{"formula": "YGeTaO6", "sg": "P-31m", "xc": "BLYP", "remark": "doubtful: it includes the strain energy of another functional's geometry", "total energy with respect to the P-31c-ordered phase [meV per atom]": -2.777}